Computed values

formula & space group & functional & remark & result \\
\hline
PdPbF6 & R-3, no. 148 & MS2 & - & theoretical smallest direct gap 2.507 eV \\
Mg4SnSe2Te3 & R3m, no. 160 & r2SCAN meta-GGA & - & volume 25 Å3/atom \\
NbTiSi4 & C2/m, no. 12 & DFT (PBEsol) & without LO-TO splitting & highest phonon wavenumber at q = 0 (without LO–TO splitting) 343 cm-1 \\
Nb2GaC & R-3m & r2SCAN+rVV10 & - & ΔEf -0.6 eV/atom \\